First-principles data

Formula, Space group, Case, Method, Calculated lowest direct bandgap [eV]
CsRbK2Cd4As4, C2/m, +1.2% uniaxial strain along [001], HSE06, 0.457
LaYMo2N6, Pm, +2.4% uniaxial strain along [001], HSE06, 2.175